r2SCAN meta-GGA run on intermetallic Ir3Ga (I4/mmm, No. 139) finished: unscreened free-electron (Drude) plasma energy = 3.30 eV, unscreened plasma energy (minimum over polarisation directions) = 2.40 eV, energy of the lowest plasmon mode = 15.35 eV, fraction of incident sunlight absorbed by an opaque specimen = 38 %, visible light transmission (VLT) through a 10 nm film = 11 %, bandwidth of hyperbolic dispersion = 0.00 eV
r2SCAN meta-GGA run on intermetallic Y3Cu4Ag2 (C2/m, No. 12) finished: 4d-projected local density of states at the Fermi level per eV per yttrium atom = 0.99, 3d-projected local density of states at the Fermi level per eV per copper atom = 0.075, 4d-projected local density of states at the Fermi level per eV per silver atom = 0.041
r2SCAN meta-GGA run on intermetallic Ca2PdGa3 (Fmmm, No. 69) finished: optical reflectivity R at 450 nm = 53 %, optical reflectivity R at 550 nm = 55 %, optical reflectivity R at 633 nm = 52 %, optical reflectivity R at 650 nm = 55 %
r2SCAN meta-GGA run on Sr3(BH4)3(BO3) (Cmc21) finished: mean atomic volume = 11.1 Å³ per atom
r2SCAN meta-GGA run on intermetallic SrMnIn4 (Cmcm, No. 63) finished: avg. Bader vol. (Sr) = 20.4 Å3, avg. Bader vol. (Mn) = 17.7 Å3, avg. Bader vol. (In) = 28.9 Å3
r2SCAN meta-GGA run on La2Rh3Au (R-3m) finished: imaginary part of the interband dielectric function at 3 eV = 19, imaginary part of the interband dielectric function at 5 eV = 7.0
r2SCAN+rVV10 run on potassium lithium barium bromide (K2LiBaBr5) (Cmc21, No. 36) finished: mean atomic volume = 31.0 Å³ per atom
r2SCAN meta-GGA run on intermetallic FeNi2Pt6 (P42/mnm, No. 136) finished: local magnetic moment on Fe = 3.47 μ_B, local magnetic moment on Ni = 0.99 μ_B
r2SCAN+U shifted to the HSE06 gap run on Ca2NbMoO6 (C2/m) finished: static index of refraction (electronic only) = 2.35, electronic contribution to the dielectric constant = 5.53, n(589 nm) = 2.65, long-wavelength birefringence = 0.046, birefringence at 589 nm = 0.124, photon energy hν at the 1 per micron onset of direct absorption = 2.44 eV
r2SCAN meta-GGA run on intermetallic YCuZn (C2/m, No. 12) finished: minimum Cu–Cu interatomic distance = 2.50 Å, closest Cu–Zn contact distance = 2.52 Å, closest Y–Cu contact distance = 2.87 Å
r2SCAN meta-GGA run on thallium gallium fluoride (Tl2GaF5) (Cmcm, No. 63) finished: closest Ga–F contact distance = 1.87 Å, closest Tl–F contact distance = 2.80 Å
r2SCAN meta-GGA run on Ge2Ir4Si2Zr3 (Immm, No. 71) finished: real dielectric function ε1(633 nm) = 7.5, ε2 at 633 nm = 19
r2SCAN meta-GGA run on potassium beryllium hydride (KBe2H5) (C2, No. 5) finished: ΔEf = -0.24 eV/atom
HSE06 hybrid DFT run on C2H12N2O7P2 (P-1) finished: calculated band gap = 7.54 eV
r2SCAN meta-GGA run on Ca2CuGe (P21/m) finished: density of states at the Fermi level = 0.50 per eV per atom
r2SCAN meta-GGA run on Ge7Si9 (Pm) finished: calculated smallest direct gap = 0.83 eV